Computed values

crystal & case & method & remark & result \\
\hline
thermal ALD of CoSi on Co/Si-terminated CoSi(100) from CoCl2, then SiHCl3, then H2 & doses: 10 Pa for 2 s then 100 Pa for 10 s then 100 Pa for 10 s, with 5 s purges & a mean-field microkinetic model on r2SCAN+rVV10//rev-vdW-DF2 (worse than guessing on published processes) & this model missed its lab check; growth from the precursor alone may be false; some by-products' volatility is assumed; the slab's lower magnetic state isn't used; no growth of CoSi; that may be false, as this functional puts deposition too far uphill & net Co atom uptake per ALD cycle at 100 °C 0.00 atoms/nm²; net Si atom uptake per ALD cycle at 100 °C 0.00 atoms/nm²; net Co atom uptake per ALD cycle at 200 °C 0.063 atoms/nm²; net Si atom uptake per ALD cycle at 200 °C 0.063 atoms/nm² \\
thermal ALD of CoSi2 on Si-terminated CoSi2(111) from Co(tmeda)Cl2, then SiH2Cl2 & doses: 10 Pa for 2 s then 100 Pa for 10 s, with 5 s purges, tmeda: tetramethylethylenediamine & a mean-field microkinetic model on optB88-vdW//rev-vdW-DF2 (worse than guessing on published processes) & this model missed its lab check; growth from the precursor alone may be false; the precursor already loosens a ligand as it lands; the model has no sink for the precursor's carbon, so any that stays limits growth; some by-products' volatility is assumed; saturation is unsure, as dense layers rebuild the surface; no growth of CoSi2; that may be false, as this functional puts deposition too far uphill; not yet steady & net Co atom uptake per ALD cycle at 200 °C 0.023 atoms/nm²; net Si atom uptake per ALD cycle at 200 °C 0.045 atoms/nm² \\